Simulation summary

DFT (r2SCAN) run on Tl2ReCl6 (Fm-3m, no. 225) (remark: not the ground state) finished: highest spin moment of any atom = 2.038 μ_B
r2SCAN+rVV10 run on Ba3TaNbCrO9 (P3m1, no. 156) (remark: doubtful: the cell and its end members may not have kept one structure) finished: E_mix (ref. Ba3Ta2CrO9 and Ba3Nb2CrO9, both P-3m1) = -4.115 meV per atom
DFT-PBEsol run on TaNbMoP3 (Cm), neutral Mo-on-Ta antisite, 36-atom cell finished: electronic density of states near the Fermi level (within about 0.4 eV) = 0.401 states/eV per atom
r2SCAN+rVV10 run on Fe4Co5 (I4/mmm) finished: total magnetic moment per atom = 2.29 Bohr magnetons per atom
hybrid DFT (HSE06) run on La2RhSi3 (P6/mmm, no. 191), neutral antisite silicon on the rhodium sublattice (Si_{Rh}), supercell of 24 atoms finished: electronic density of states near the Fermi level (within about 0.4 eV) = 0.346 states/eV per atom
DFT (r2SCAN) run on CuGeNO (Pmc21, no. 26) finished: volume = 13.2 Å³ per atom
HSE12 run on Mn5Ga6 (Immm, no. 71), (001) face, 5.9 Å thick film finished: workfunction = 4.20 eV
r2SCAN+SOC run on PdAl4Si (I41/amd, no. 141), (110) face, 8.4 Å thick film finished: electronic density of states near the Fermi level (within about 0.2 eV) = 0.331 states/eV per atom
AM05 run on V15Al (Pm-3m, no. 221), neutral vanadium vacancy (Vac_{V}) (site 3 of 4), supercell of 32 atoms finished: electronic density of states near the Fermi level (within about 0.4 eV) = 1.424 states/eV per atom
DFT (r2SCAN) run on Ga5AlP6 (P-4m2, no. 115), silicon substituting for gallium (Si_{Ga}) (site 3 of 3), substitution level 1/20 (remark: doubtful) finished: net μ_spin per cell = 0.469 μ_B, highest spin moment of any atom = 0.057 μ_B
DFT (r2SCAN) run on NiPtAl2O8 (Pmmm, no. 47) (remark: doubtful: the cell and its end members may not have kept one structure) finished: E_mix (ref. PtAlO4 and NiAlO4, both Pmmm) = -7.486 meV per atom
DFT-PBEsol run on SnSi6C2Ge5 (R3m, no. 160), lead substituting for silicon (Pb_{Si}) (site 5 of 6), substitution level 1/18 finished: substitution energy = 1.46 eV